{"compound": "InGaZnO₄ quenched into the amorphous state at 270 K ps⁻¹", "system": "O atom (bonded to 3 In and 1 Zn; 3.43 Å from the defect) at an O vacancy (charge +2; the missing O was bonded to 1 In and 3 Zn; nearest metals Zn at 1.9 Å, Zn at 2.1 Å, In at 2.6 Å, Zn at 2.9 Å and Ga at 3.3 Å)", "method": "r2SCAN meta-GGA", "remark": "such values missed their lab check; a learned potential made the glass; includes a lasting rearrangement of the glass", "¹⁷O QCC (C_Q) [MHz]": 3.18, "EFG tensor asymmetry": 0.35}